First-principles data

Q: What does RPBE on rescaled r2SCAN geometries give for phosphorus trapped by the silicon vacancy in orthorhombic TiSi2 (Fddd) (P adjacent to 5 Ti and 9 Si) (remark: not checked against measurements; a lower, broken-up form of the interstitial isn't counted)?
A: The binding energy Eb between the vacancy and the P interstitial (zero-point vibrations omitted, positive if binding is favourable) is 5.03 eV and the zero-point-corrected vacancy binding energy E_bind of interstitial P (ZPE from r2SCAN, positive when binding is favorable) is 5.03 eV.